Computed values

r2SCAN+rVV10 run on η-AuSn4 (space group Ccce) finished: magnetic moment = 0.00 μB/atom
DFT (r2SCAN) run on Sc2Fe3Co (space group Cmcm) finished: maximum local moment m_max = 2.67 μB, Js = 0.91 T, absolute spin polarisation at the Fermi level = 2 %, min(E_non-FM) − EFM = 180 meV per magnetic atom
r2SCAN+rVV10 run on Na2SeO4 (space group Fddd) finished: D_calc = 3.36 g/cm³, energy relative to the most stable decomposition products = 7 meV per atom, E_coh per atom = 3.84 eV per atom; vs experimental value: Na2SeO4 (orthorhombic, Fddd): density = 3.213 g/cm³ (290.55 K)
r2SCAN+rVV10 run on Au2InBi2(10-11) surface (space group P63/mmc) finished: surface energy per unit area = 0.65 J/m²
DFT (r2SCAN) run on Y2CrB6(010) surface (space group Pbam) finished: surface energy per unit area = 2.51 J/m²
DFT (r2SCAN) run on ZnB12C2(101) surface (space group Imma) finished: surface energy per unit area = 1.81 J/m²
DFT (PBEsol) run on BaSr2Sc6Zr6Sb6S3 (space group Immm) finished: bulk modulus B = 79 GPa
DFT (r2SCAN) run on Sr39LaCu15CdO64 (space group C2) finished: volume per atom = 14.3 Å³ per atom
DFT (r2SCAN) run on Nb6Si5 (space group Ibam) finished: formation enthalpy = -0.63 eV per atom
r2SCAN+U run on TlY16BiNi14O56 (space group C2/m) finished: formation enthalpy = -2.22 eV per atom
hybrid DFT (HSE06) run on GdAl35N36 (space group P3m1) finished: theoretical band gap = 5.15 eV
r2SCAN+rVV10 run on Na11CuSi12O12N12 (space group P1) finished: energy of the self-trapped hole level above the valence band maximum = 3.04 eV, self-trapping energy EST of a hole = 1.87 eV
DFT (r2SCAN) run on Ta3GaSi5 (space group C2), (111) surface finished: surface energy per unit area = 2.19 J/m²
DFT (r2SCAN) run on TaGe2 (space group Pnma) finished: shear modulus of elasticity = 104 GPa, Young's modulus = 254 GPa
r2SCAN+rVV10 run on BaLaBeO3F (space group P-6m2) finished: magnetic moment = 0.00 μB/atom
DFT (r2SCAN) run on PdCu3Zn2 (space group C2/m) finished: bulk modulus B = 150 GPa
DFT (r2SCAN) run on Hg4Zr12N11 (space group P-3m1) finished: volume per atom = 14.1 Å³ per atom
DFT (r2SCAN) run on CoRhGe2 (space group P21) finished: maximum local moment m_max = 1.09 μB, Js = 0.00 T, min(E_non-FM) − EFM = -33 meV per magnetic atom
r2SCAN+U run on FeReO5 (space group P4/n) finished: D_calc = 5.77 g/cm³, energy relative to the most stable decomposition products = 71 meV per atom
DFT (r2SCAN) run on Si2SeS3 (space group P21/c) finished: bulk modulus B = 11 GPa
DFT (r2SCAN) run on NaGe2SiP3 (space group Pmc21) finished: volume per atom = 22.1 Å³ per atom
r2SCAN+rVV10 run on K3Ba2TaO6 (space group C2/m) finished: D_calc = 5.24 g/cm³, energy relative to the most stable decomposition products = 6 meV per atom, E_coh per atom = 5.32 eV per atom
DFT (r2SCAN) run on Sr9Sn3O2 (space group P-3m1) finished: formation enthalpy = -1.32 eV per atom
r2SCAN+rVV10 run on Mg2InAl3Te4Se4(120) surface (space group P2) finished: surface energy per unit area = 0.60 J/m²
DFT (r2SCAN) run on CoTi2S4 (space group P-3m1) finished: maximum local moment m_max = 1.66 μB, Js = 0.10 T, absolute spin polarisation at the Fermi level = 95 %, min(E_non-FM) − EFM = 31 meV per magnetic atom
DFT (r2SCAN) run on Ge2MoN4 (space group P63/mmc) finished: shear modulus of elasticity = 72 GPa, Young's modulus = 174 GPa
hybrid DFT (HSE06) run on H-type La2Si2O7 finished: formation enthalpy = -3.34 eV per atom
an optimally tuned hybrid (PBE-based, with a spin-orbit correction) run on LiInO2 (space group R-3m) finished: theoretical Eg^dir − Eg (optimally tuned hybrid) = 0.14 eV
DFT (r2SCAN) run on Ga(OH)2F (space group C2) finished: vertical energy gap from the conduction band edge to the next band up = 4.77 eV, minimum splitting between the top two valence bands near the VBM = 0.13 eV, hole effective mass in the lightest direction = 4.75 m_e, hole effective mass in the heaviest direction = 6.42 m_e, splitting between the spin-up and spin-down valence band maxima = 0.00 eV, splitting between the top two valence bands at the VBM = 0.35 eV
DFT (r2SCAN) run on SrRuH8 (space group I-4m2) finished: theoretical direct band gap = 3.73 eV
DFT (r2SCAN) run on Li6SrCa3P2N8 (space group P-3m1) finished: theoretical direct band gap = 2.34 eV
r2SCAN+rVV10 run on Mg2Zn16P6Se9 (space group C222), neutral missing Zn atom finished: M_tot(with vacancy) − M_tot(pristine) = 0.00 μB